formula & case & theory & remark & −log K_a at 25 °C \\
\hline
aqueous-phase process [Cd(C2H4NO2)(H2O)4]⁺ + H2O → [Cd(C2H4NO2)(OH)(H2O)4] + H⁺ & ligand, in any protonation state: glycinate & PBE0-D3(BJ)/SMD//B3LYP-D4 with no outer waters and a literature proton hydration energy & the same calculation in ωB97M-V/SMD missed its lab check; the method's mean absolute error on like measurements is 4.1 log units & 16.8 \\
the aqueous equilibrium [Ag(C3H3O4)(H2O)2] ⇌ [Ag(C3H2O4)(H2O)2]⁻ + H⁺ & ligand, in any protonation state: malonate & DLPNO-CCSD(T)/CBS//B3LYP-D4 plus ωB97M-V/SMD solvation with no outer waters and a literature proton hydration energy & the same calculation in ωB97M-V/SMD missed its lab check; the method's mean absolute error on like measurements is 4.4 log units & 9.8 \\
dissociation step [Pd(C2H4NO2)(H2O)2]⁺ = [Pd(C2H4NO2)(OH)(H2O)] + H⁺ (aqueous) & ligand, in any protonation state: glycinate & PBE0-D3(BJ)/SMD//B3LYP-D4 with no outer waters and a literature proton hydration energy & the same calculation in ωB97M-V/SMD missed its lab check; the method's mean absolute error on like measurements is 4.1 log units; a structure keeps a stray imaginary mode & 5.9 \\
aqueous-phase deprotonation step [Pt(C2O4)(H2O)2] → [Pt(C2O4)(OH)(H2O)]⁻ + H⁺ & ligand, in any protonation state: oxalate & r2SCAN-D4/SMD//B3LYP-D4 with 12 explicit outer waters & the same calculation in ωB97M-V/SMD missed its lab check; the method's mean absolute error on like measurements is 2.6 log units & 3.0 \\